DFT-HSE06 predicts that Mo3MnSe8 (space group R-3m) (on the lattice of Cr3MnSe8) (remark: doubtful) has a net magnetization of 0.07 μB/atom.